First-principles data

Crystal; Symmetry; System; Theory; Remark; r2SCAN adsorption energy of H relative to that of O [eV]
BaAu11In; C2/m; -; r2SCAN; −0.69 eV and −0.92 eV on other faces; -1.50
half-Heusler TiCoSb; F-43m; slab: large; r2SCAN; +0.43 eV on another face; 0.67